* YAlS3 in C2/c: r²SCAN+rVV10 formation energy -1.83 eV/atom
* Ga7P7H3Cl3 in Cm: r²SCAN+rVV10 formation energy -0.60 eV/atom
* ordered Sr0.5Ca0.5UO4 in P2/m: r2SCAN formation energy -3.46 eV/atom
* TcPt4 in I4/m: r2SCAN formation energy -0.13 eV/atom
* Zr8ZnAl5 in Cmmm: r2SCAN formation energy -0.48 eV/atom
* BaCu9Ge4 in I4/mcm: r2SCAN formation energy -0.16 eV/atom
* Ga5AlSb5As in P3m1: r²SCAN+rVV10 formation energy -0.24 eV/atom
* KHf2Ti2N5 in C2/m: PBEsol formation energy -1.40 eV/atom
* Ta2WC3 in P-3m1: r2SCAN formation energy -0.36 eV/atom
* LiSrYMg3N4 in Pc: r2SCAN formation energy -1.00 eV/atom
* K7AsS2 in Ibam: HSE06+D3 formation energy -0.92 eV/atom
* Ca5V3O13 in P-3: r²SCAN+U formation energy -2.98 eV/atom
* LiNi16IrO18 in P312: r²SCAN+U formation energy -1.22 eV/atom
* Co6AlGe in P4/mmm: r2SCAN formation energy -0.13 eV/atom
* Li6ThZr2N6 in P-31m: r2SCAN formation energy -1.24 eV/atom
* LaBi3O9 in P-31m: r²SCAN+rVV10 formation energy -1.41 eV/atom